Simulation summary

Q: What does DFT (PBEsol) give for a Ta(Zr) center in ZrNb2CN2 (P-3m1) (1 out of 4)?
A: The density of states N(E) averaged over approximately EF ± 0.4 eV is 0.397 states/eV per atom.

Q: What does r2SCAN meta-GGA give for a Va(Al)^{0} center (next to 8 Al, 2 Cu and 2 Ta) in TaCuAl6 (P4/mmm) (32-atom host supercell)?
A: The average outward breathing displacement of the defect's nearest neighbours is -0.040 Å and the largest displacement of a host atom is 0.219 Å.

Task: estimate the DFT (PBEsol) result for a (11-20) film of Zr4GeC2As (about 8 Å thick, with Ti for the outermost Zr).
Answer: magnetic moment per atom 0.07 μB per atom

Task: estimate the HSE06 hybrid DFT result for a (001)-oriented surface of gadolinium sesquitelluride (Pnma) (11.6 Å thick film).
Answer: calculated band-gap energy 0.69 eV

Q: What does HISS give for the (110) surface of NaTaN2 (I-42d) (11.3 Å film)?
A: The ionization potential (IP) is 4.71 eV.

Q: What does HSE06 hybrid DFT give for a Va(C)^{0} center in beta-RbCO2 (32-atom host supercell)?
A: The calculated largest gap near EF is 3.709 eV and the calculated ε(lowest unoccupied) − ε(highest occupied) is 3.709 eV.

Task: estimate the r2SCAN meta-GGA result for a Hf(Nb) center (next to 1 C and 5 N) in ZrNbCN (P4mm) (12.5% Hf substitution).
Answer: unit-cell parameter a 3.216 Å, cell parameter along the c axis 18.28 Å, average of the 6 shortest interatomic distances from the doping site 2.264 Å and per-atom volume change ΔV/V0 0.532 %

Q: What does r2SCAN meta-GGA give for a (11-20) slab of barium fluorotitanate (thickness ≈ 7 Å, H substituted for the outermost F)?
A: The ionization potential (IP) is 6.92 eV.

Q: What does r2SCAN meta-GGA give for a (010) slab of Rb2AgNbS4 (thickness ≈ 14 Å, O substituted for the outermost S)?
A: The electron affinity (EA) is 2.13 eV.

Task: estimate the DFT (PBEsol) result for the (111) surface of Fe2Rh6B (Fm-3m) (17.9 Å film).
Answer: E_surf 2.32 J m-2

Q: What does MACE-MPA-0 (machine-learned potential) give for a Ti(Sc) center in Sc4C3 (I-43d) (1 out of 32)?
A: The substitution energy is -0.30 eV.

Task: estimate the r2SCAN meta-GGA result for In substituting for Ca in CaRuO3 (P6322) (1 in 6).
Answer: unit-cell parameter a 5.443 Å, cell parameter along the c axis 5.089 Å, average of the 6 shortest interatomic distances from the doping site 2.238 Å and per-atom volume change ΔV/V0 -1.762 %

Q: What does rVV10 give for barium iridium trioxide (P6_3mc)?
A: The formation energy per atom is -1.82 eV per atom.

Q: What does DFT-LDA give for a (100)-oriented surface of nickel monoselenide (P4_2/mnm) (9.6 Å thick film)?
A: The vacuum work function is 5.51 eV.

Task: estimate the SG4 result for the (001) surface of Cs2MoO2S2 (C2/c) (8.7 Å film).
Answer: electron affinity (EA) 2.72 eV

Q: What does BEEF-vdW give for Ta substituting for Mg in geikielite (MgTiO3) (R-3) (1 in 14)?
A: The calculated largest gap near EF is 3.194 eV and the calculated ε(lowest unoccupied) − ε(highest occupied) is 0.263 eV.
Experimentally, undoped MgTiO3 (geikielite, R-3) has a band gap of 3.7 eV.

Q: What does PBEsol+DMFT give for FeCo2Pt3 (Cm)?
A: The largest lasting magnetic moment of any d shell in the paramagnetic regime is 2.441 Bohr magnetons and the maximum short-time (τ = 0) d-shell moment is 2.732 Bohr magnetons.

Q: What does HSE06 hybrid DFT give for ZrTa2WC4 (C2/m)?
A: The formation energy per atom is -0.58 eV per atom.

Q: What does PET-OMAD-S (machine-learned potential) give for SrCaAs2P4 (P1)?
A: The polycrystalline transverse sound velocity is 2.678 km/s and the elastic Debye temperature θD is 317.2 K.

Task: estimate the r2SCAN meta-GGA result for a (11-20)-oriented surface of TiAuAl (P-6m2) (8.7 Å thick film).
Answer: density of states N(E) averaged over approximately EF ± 0.2 eV 1.063 states/eV per atom

Task: estimate the r²SCAN+SOC result for Ta4Ti2SnPb (C2) (remark: doubtful: it includes the strain energy of another functional's geometry).
Answer: Ti6SnPb–Ta6SnPb mixing energy (F4132 endmembers as reference) 15.87 meV/atom

Q: What does HSE06 hybrid DFT give for CsNa2H3 (Immm)?
A: The calculated smallest direct gap is 4.340 eV and the hole conductivity effective mass (directional harmonic mean) is 1.030 m_0.

Q: What does HSEsol give for a 2D sheet of La2PbI2 (R-3m) (2 monolayers)?
A: The calculated band-gap energy is 0.56 eV.

Q: What does HSEsol give for a (110)-oriented surface of Sc5Co (C2/m) (12.4 Å thick film)?
A: The density of states N(E) averaged over approximately EF ± 0.2 eV is 0.837 states/eV per atom.

Q: What does vdW-DF give for the (100) surface of SrScPd2Al (I-4m2) (6.4 Å film)?
A: The density of states N(E) averaged over approximately EF ± 0.2 eV is 0.749 states/eV per atom.

Task: estimate the MACE-MPA-0 (machine-learned potential) result for ordered Mg0.5Cd0.5Te (I-42d).
Answer: bulk elastic modulus 33 GPa

Q: What does DFT (PBEsol) give for a (110)-oriented surface of ZrAg2In (Fm-3m) (4.7 Å thick film)?
A: The calculated band-gap energy is 0.00 eV.

Task: estimate the r2SCAN meta-GGA result for Ba3Ca4 (I4/mmm).
Answer: unit-cell parameter a 4.814 Å, cell parameter along the c axis 31.51 Å, mass density 2.602 g cm⁻³, nearest-neighbor distance averaged over all atoms 3.992 Å and smallest interatomic separation 3.904 Å

Q: What does DFT (PBEsol) give for a (11-20)-oriented surface of TaVCrC2 (R3m) (8.9 Å thick film)?
A: The density of states N(E) averaged over approximately EF ± 0.2 eV is 0.726 states/eV per atom and the degree of spin polarisation around EF is -2.76 %.

Task: estimate the r2SCAN meta-GGA result for C substituting for O in La2O (P4/mmm) (1 in 8).
Answer: unit-cell parameter a 3.727 Å, cell parameter along the c axis 5.090 Å, average of the 6 shortest interatomic distances from the doping site 2.620 Å and per-atom volume change ΔV/V0 2.077 %

Q: What does r2SCAN meta-GGA give for Cu substituting for Ru (next to 4 Al, 6 Ru and 4 Ta) in TaRu5Al4 (P4/mmm) (1 in 20)?
A: The substitution energy is 1.24 eV.

Task: estimate the PET-OMat-S+D3(BJ) (machine-learned potential) result for a Va(Ga)^{0} center (next to 1 Ga, 2 S and 1 Se) in In2Ga2SSe3 (Pm) (32-atom host supercell, chemical potentials taken from the elemental phases).
Answer: defect formation energy 2.44 eV